Computed values

Q: What does r²SCAN+rVV10//rev-vdW-DF2 give for the formation of 2 O* from surface-bound O2 on the (111) facet of Ir with CO already adsorbed at an areal density of 7.8 nm⁻² (supercell area of 1.03 nm²) (remark: not checked against measurements)?
A: The reaction energy (each species adsorbed separately) is -2.33 eV.

Q: What does RPBE//rev-vdW-DF2 give for C2H2(ads) → CHC(ads) + H(ads) on HfSi(210) (Si termination, b < c < a setting) (remark: not checked against measurements)?
A: The reaction energy (each species adsorbed separately) is 0.58 eV.

Task: estimate the PBE0-D3(BJ) on r²SCAN+rVV10 geometries result for the reaction P-O + H2S → P-SH + H-O of one molecule with one P-O bond in borophosphosilicate glass (Si28B6P4O75, B:P:Si = 3:2:14) (at a representative 1.56 Å P–O bond, attacked P coordinated by 4 O, leaving O by 1 P and 1 Si, P–O–Si angle 134°) (remark: the same calculation in r2SCAN+rVV10 missed its lab check on reaction energies; the glass is a bond-switching model).
Answer: reaction energy (from the free gas and the empty glass, negative if favourable) 0.69 eV

Task: estimate the rev-vdW-DF2 result for the reaction Hf(NH2)CpCl3* → Hf(NH2)CpCl2* + Cl* on Hf/N-terminated HfN(100) (remark: this method puts whole depositions too far uphill).
Answer: reaction energy (each species adsorbed separately) -0.58 eV

Q: What does r²SCAN+rVV10//rev-vdW-DF2 give for Al(CH2CHCH2)(C2H5)2(ads) → Al(CH2CHCH2)(C2H5)(ads) + C2H5(ads) on Ni2Al3(10-11) with Al termination (remark: this method puts whole depositions too far uphill)?
A: The reaction energy (each species adsorbed separately) is -0.58 eV.

Task: estimate the rev-vdW-DF2 result for the reaction HCOOH* → HCOO* + H* on Rh(111) precovered with 1.3 acac per nm² (1.57 nm² cell, acac: acetylacetonate) (remark: not checked against measurements).
Answer: reaction energy (each species adsorbed separately) -0.66 eV

Task: estimate the r²SCAN on r²SCAN+rVV10 geometries result for the reaction Al-O + H2 → Al-H + H-O of one molecule with one Al-O bond in Al3O3N (amorphous) (at one Al–O bond (1.74 Å) chosen for its low-lying transition state, where the attacked Al has 3 O and 1 N neighbors and the leaving O has 3 Al, at 117° and 126° to the bond) (remark: the same calculation in r2SCAN+rVV10 missed its lab check on reaction energies; a learned potential made the glass; other bonds change too; the search is unsure in glasses with a metal; the attacked bond doesn't fully break).
Answer: reaction energy (from the free gas and the empty glass, negative if favourable) 1.15 eV

Q: What does rev-vdW-DF2 give for NH2(ads) → NH(ads) + H(ads) on Al/Cu-terminated θ-CuAl2(101) (remark: not checked against measurements)?
A: The reaction energy (each species adsorbed separately) is 0.02 eV.